First-principles data

| Compound | Space group | Case | Functional | Workfunction [eV] |
|---|---|---|---|---|
| Zr3TiO | Pm-3m | (111) surface, ending in Zr3Ti over O | r2SCAN | 4.42 |
| Cu2CdSnSeS3 | Cm | (20-1) surface plane, Cu2SeS termination above CdSnS2 | r2SCAN | 5.65 |